Computed values

Calculations on trigonal sodium lithium iridium chloride NaLiIrCl6 [#163] with r2SCAN yield an Ir 5d projected DOS at the Fermi level (states/eV per Ir atom) of 1.44 and a Cl 3p projected DOS at the Fermi level (states/eV per Cl atom) of 0.20.
Calculations on CaPdAs [Pnma] with r2SCAN yield a conduction-band density-of-states effective mass of 1.7 m_e, an effective conduction band density of states (300 K) of 5.8e+19 per cm³, an energy of the next conduction band above the lowest one of 0.00 eV, an effective mass of a hole (m*_h) of 0.58 m_e, an effective hole mass for density of states calculations of 3.0 m_e and a VB effective density of states at 300 K of 1.3e+20 per cm³.
With r2SCAN, we obtain for triclinic intermetallic TiVW [#2] a volume per atom of 15.3 Å3/atom.
Calculations on tetragonal intermetallic Ti3CoRh2 [#123] with r2SCAN yield a ΔE_f of -0.67 eV atom⁻¹.
With HSE06, we obtain for trigonal Ra2NH [#164] a calculated bandgap of 1.82 eV.
Calculations on tetragonal intermetallic Ta4Rh5In [#123] with r2SCAN yield a reflection dip wavelength λ_dip of 720 nm and a dip reflectance of 52 %.
Calculations on trigonal EuAlTeO6 [#149] with r2SCAN yield a ΔE_f of -2.39 eV atom⁻¹.
Experiment gives As2O3 (cubic (arsenolite), Fd-3m) a refractive index of 1.755 (single crystal, at 589 nm). With r2SCAN+rVV10 shifted to the HSE06 gap, we obtain for As2O3 [P21] a refractive index (589 nm, 25° from c) of 1.91, a n_b(589 nm) of 1.99 and a n (λ = 589 nm, E at 13° to a) of 2.02.